First-principles data

Task: estimate the hybrid DFT (HSE06) result for an H interstitial near the HfO2/GaAs(110) interface (1.7 Å into the amorphous HfO2 from interface 2, the lower (110) face of GaAs against HfO2, bonded to 1 O at charge +1, bonded to 1 Ga + 1 Hf at charge -1) (remark: one site in one model; shallow levels aren't counted; its depth differs with its charge).
Answer: equilibrium charge state with E_F = E_VBM of GaAs 1 e and stable charge state for the Fermi level at the GaAs conduction band minimum -1 e

Q: What does DFT (r2SCAN) give for Ga on As's site near the interface of Al2O3 on As-terminated GaAs(001) (1.5 Å into the GaAs from interface 2, the lower As-terminated (001) face of GaAs against Al2O3, at a site bonded to 1 Al + 1 As + 2 Ga) (remark: one site in one model; shallow levels aren't counted; includes a wider rearrangement of the stack)?
A: The equilibrium charge state with E_F = E_VBM of GaAs is 2 e and the stable charge state for the Fermi level at the GaAs conduction band minimum is -2 e.